First-principles data

nickel iron oxide (NiFe3O6) in Cmmm, #65 by GGA-PBEsol (remark: doubtful) → volume 9.3 Å3/atom
potassium scandium indium oxide (K2ScInO4) in P-6m2, #187, -1% biaxial strain in the (0001) plane by HSE → electron band mass 0.50 m_e
Mn-Co-In compound MnCoIn in I4mm, #107 by HSE → net spin moment 1.89 μB per atom
magnesium mercury zinc telluride (Mg2Hg2ZnTe5) in R3m, #160, R3m order with 0% unlike pairs by r2SCANh (remark: doubtful: it includes the strain energy of another functional's geometry) → total energy with respect to the R3m configuration with 25% unlike-atom pairs 2.357 meV atom⁻¹
indium gallium aluminum antimonide (InGa3Al3Sb7) in R3m, #160 by GGA-PBEsol (remark: without LO-TO splitting) → top zone-centre optical mode 322 cm⁻¹
calcium cerium palladium arsenide (CaCePd2As2) in Pmma, #51 by GGA-PBEsol → volumetric mass density 7.398 g/cc, average nearest-neighbor distance 2.683 Å
cadmium chromium aluminum oxide (Cd2CrAl3O8) in R-3m, #166 by r²SCAN → net spin moment 0.21 μB per atom
Pb3Hg3S2Se4 in Cm by r²SCAN → electron band mass 0.32 m_e
monoclinic benzene (C6H6) in P21/c, #14, at 1.5 GPa by mBEEF → electron band mass 1.37 m_e
silver aluminate (AgAlO2) in P63/mmc, #194, +2.4% shear strain between [11-20] and [1-100] by HSE → average nearest-neighbor distance 1.954 Å, shortest bond length from Al to its first coordination sphere 1.905 Å, first-shell Al bond distance (max.) 1.938 Å
Al6N3P2As in Pmm2, #25, at 4 GPa by r²SCAN → DOS within ~0.4 eV of E_F 0.106 states/eV per atom
chromium vanadium molybdenum nitride (CrVMoN3) in P3m1, #156 by WC (remark: doubtful) → theoretical band gap E_g 0.00 eV
iron gallium nitride (Fe6Ga2N) in P4/mmm, #123, +1.6% biaxial strain in the (001) plane by r²SCAN → net spin moment 1.66 μB per atom
InAs in P63/mmc by r²SCAN → incompressibility 70 GPa; vs expt.: InAs (zincblende, F-43m): bulk modulus 60 GPa
1T-titanium disulfide in P-3m1, #164, +2% uniaxial strain along [0001], other dimensions held by rev-vdW-DF2 → DOS within ~0.2 eV of E_F 0.171 states/eV per atom, Fermi-surface average of v_F 2.897 10⁵ m/s, strain energy 0.411 meV atom⁻¹, uniaxial tensile stress (negative in compression) 0.702 GPa
HfTiW2Si4 in Pmmm by r²SCAN → volumetric mass density 9.799 g/cc, average nearest-neighbor distance 2.567 Å, length of lattice vector a 3.380 Å, b-axis length 4.516 Å, c-axis length 7.842 Å, average distance from the W site to its 12 nearest neighbors 2.800 Å